Task: estimate the LAK on r2SCAN geometries result for a Ga atom (bonded to 4 O; 3.69 Å from the defect) at an O vacancy (charge 0; the missing O was bonded to 1 In and 2 Zn; nearest metals In at 1.7 Å, Zn at 1.7 Å, Zn at 2.9 Å, Ga at 3.1 Å and Ga at 3.3 Å) in amorphous InGaZnO4 with a low mass density of 5.24 g cm⁻³ (remark: such values missed their lab check; a learned potential made the glass).
Answer: ⁷¹Ga C_Q 19.2 MHz